Calculated properties

cobalt (space group P6_3/mmc), S at an interstitial site (S_i), FM, lowest-energy site, S coordinated by 7 Co by RPBE -> shortest sulfur-cobalt distance 2.00 Å, S offset from the nearest ideal Co position 1.50 Å